DFT results

## 4H-SiC (P63mc), Cl on C's site next to Sc on Si's site, 4H polytype, charge +2, on the C site with 4 Si at 1.89 Å and the Si site with 4 C at 1.88 to 1.89 Å, atom: Sc with 4 C at 2.06 to 2.33 Å, 1 Cl at 2.49 Å and 3 Si at 2.66 to 2.67 Å, part of the defect
r²SCAN ΔSCF results
remark: such values missed their lab check, which had only other elements
Sc 2p core-level shift with respect to Sc_Si in the -1 charge state: 1.05 eV
initial-state component of the Sc 2p XPS chemical shift, referenced to scandium substituting for silicon in the -1 charge state: 1.09 eV
final-state contribution to the Sc 2p core-level shift relative to Sc on the Si site in charge state -1: -0.04 eV